First-principles data

r2SCAN run on LiMnBi in P4/nmm, No. 129 finished: hole eff. mass (directional harmonic avg.) = 0.328 mₑ, highest spin magnetic moment among all atomic sites = 4.156 Bohr magnetons
HSE06+D3(BJ) run on C22H18O2 in P-1, No. 2 (remark: doubtful) finished: hole eff. mass (directional harmonic avg.) = 3.814 mₑ
r2SCAN run on NaLiNb2S4 in P-3m1, No. 164 finished: hole eff. mass (directional harmonic avg.) = 0.604 mₑ, G_H = 58.23 GPa, aggregate Young's modulus Y (VRH) = 142.4 GPa, elastic stiffness coefficient c11 = 189.6 GPa, elastic stiffness coefficient c12 = 54.68 GPa
optB88-vdW run on Ba2ScBiPb2O9 in Cmmm, No. 65 finished: hole eff. mass (directional harmonic avg.) = 1.611 mₑ
r2SCAN+D3(BJ) run on C3H3BrN2O3 in P21/m, No. 11, +0.5% biaxial strain in the (001) plane (remark: doubtful) finished: hole eff. mass (directional harmonic avg.) = 2.839 mₑ
r2SCAN run on RbAlSe2O8 in P-3m1, No. 164, at 12 GPa (remark: doubtful) finished: hole eff. mass (directional harmonic avg.) = 2.445 mₑ
PBEsol run on Ga2Se3 in P61, No. 169, +1% biaxial strain in the (10-10) plane finished: hole eff. mass (directional harmonic avg.) = 0.430 mₑ, E_strained − E_unstrained = 0.974 meV/atom, average of the two in-plane principal stresses (tension taken as positive) = 0.777 GPa
GLLB-SC run on InGaP2 in P3m1, No. 156, +1.5% biaxial strain in the (0001) plane, other dimensions held finished: hole eff. mass (directional harmonic avg.) = 0.230 mₑ
r2SCAN run on RbHg2GaTe4 in I222, on the lattice of RbHg2InTe4 (remark: doubtful) finished: hole eff. mass (directional harmonic avg.) = 1.213 mₑ
r2SCAN+rVV10 run on PtN2 in Pa-3 finished: hole eff. mass (directional harmonic avg.) = 0.268 mₑ
PBEsol run on AlSiO3 in P-31m, No. 162, -2% uniaxial strain along [1-100] finished: hole eff. mass (directional harmonic avg.) = 0.816 mₑ, E_strained − E_unstrained = 4.332 meV/atom, uniaxial stress (tension positive) = -6.484 GPa
PBEsol run on IrSbP in P21/c, No. 14, +1.6% biaxial strain in the (001) plane finished: hole eff. mass (directional harmonic avg.) = 0.356 mₑ, E_strained − E_unstrained = 10.68 meV/atom, average of the two in-plane principal stresses (tension taken as positive) = 5.700 GPa
rev-vdW-DF2 run on C6H16Al2Cl4N2 in P-1, No. 2, at 1.5 GPa finished: hole eff. mass (directional harmonic avg.) = 2.445 mₑ
rMS-RPBEl run on BaRa2Ga3Si3H3 in R3, No. 146 finished: hole eff. mass (directional harmonic avg.) = 0.259 mₑ
r2SCAN run on Ba2Cu2Cd2Te5 in P1, No. 1, at 0.5 GPa finished: hole eff. mass (directional harmonic avg.) = 0.416 mₑ
LDA run on C10H22MgN4O16P4 in P-1, at 2 GPa finished: hole eff. mass (directional harmonic avg.) = 3.345 mₑ
r2SCAN run on InGa6P3As4 in R3m, No. 160 finished: hole eff. mass (directional harmonic avg.) = 0.186 mₑ
r2SCAN run on Pb2HgSe2Cl2 in C2/m finished: hole eff. mass (directional harmonic avg.) = 2.227 mₑ
rVV10 run on C10H4Cl2N4S4 in P21/c, No. 14 finished: hole eff. mass (directional harmonic avg.) = 0.930 mₑ
vdW-DF-C09 run on CsScH2P2O8 in P21/c, No. 14, +3% uniaxial strain along [100] finished: hole eff. mass (directional harmonic avg.) = 4.292 mₑ
MGGAC run on Y2SiCrO8 in I-4, on the lattice of Y2SiMoO8 (remark: doubtful) finished: hole eff. mass (directional harmonic avg.) = 4.522 mₑ
r2SCAN run on wurtz-stannite MgCu2SiSe4, +1.5% biaxial strain in the (010) plane finished: hole eff. mass (directional harmonic avg.) = 0.514 mₑ, E_strained − E_unstrained = 3.219 meV/atom, average of the two in-plane principal stresses (tension taken as positive) = 1.644 GPa
SCAN+rVV10 run on C3H12AlN in R3m, No. 160 (remark: doubtful) finished: hole eff. mass (directional harmonic avg.) = 3.295 mₑ
HSE06 run on Mg2PbCl6 in P-31m, No. 162 (remark: doubtful) finished: hole eff. mass (directional harmonic avg.) = 1.010 mₑ
optB86b-vdW run on PbCd2SSe2 in Cm (remark: doubtful) finished: hole eff. mass (directional harmonic avg.) = 0.946 mₑ
PBEsol run on BaCaAl4Se4Te4 in C222, +1.5% uniaxial strain along [010], other dimensions held finished: hole eff. mass (directional harmonic avg.) = 0.600 mₑ, E_strained − E_unstrained = 0.862 meV/atom, uniaxial stress (tension positive) = 0.629 GPa
HSE06 run on ScBiS3 in R3c, No. 161 (remark: doubtful: two programs disagree under PBEsol) finished: hole eff. mass (directional harmonic avg.) = 0.949 mₑ
r2SCAN run on Ca2CdPBi in Cmc21 finished: hole eff. mass (directional harmonic avg.) = 0.149 mₑ
HLE17 run on 1T-HfSe2 in P-3m1, +4.5% uniaxial strain along [1-100], other dimensions held finished: hole eff. mass (directional harmonic avg.) = 0.322 mₑ
PBEsol run on CaO6Br2 in C2/c, No. 15 finished: hole eff. mass (directional harmonic avg.) = 1.906 mₑ, G_H = 15.03 GPa, aggregate Young's modulus Y (VRH) = 39.01 GPa, Poisson's ratio ν_H in the Hill approximation = 0.298, longitudinal sound speed in the polycrystalline material = 3.771 km/s
r2SCAN run on Mg2InSbO6 in R3, No. 146 (remark: doubtful) finished: hole eff. mass (directional harmonic avg.) = 3.019 mₑ
OFR2 run on In2PbMo2O8 in R-3m, No. 166 finished: hole eff. mass (directional harmonic avg.) = 1.459 mₑ